Calculated properties

1. ZnInGa$_2$As$_3$Te in Pc, monoclinic: r2SCAN+rVV10 shear modulus 35 GPa, Young's modulus 90 GPa
2. LiBe2BO4 in Pc: r²SCAN shear modulus 135 GPa, Young's modulus 330 GPa
3. Ca$_6$PtGa$_2$ in P$\bar{6}$2m, hexagonal: r²SCAN shear modulus 13 GPa, Young's modulus 34 GPa
4. ScZrBi$_2$ in R$\bar{3}$m, rhombohedral: r2SCAN+rVV10 shear modulus 38 GPa, Young's modulus 98 GPa
5. CsLaTe2 in C2/m: r2SCAN+rVV10 shear modulus 14 GPa, Young's modulus 36 GPa
6. Au$_2$Al$_3$Pb in P$\bar{3}$m1, trigonal: r²SCAN shear modulus 24 GPa, Young's modulus 66 GPa
7. Ni7B3 in P63mc: r²SCAN shear modulus 74 GPa, Young's modulus 202 GPa
8. Cd$_5$Sn$_3$Ge$_2$N$_{10}$ in Pna2$_1$, orthorhombic: r²SCAN shear modulus 59 GPa, Young's modulus 155 GPa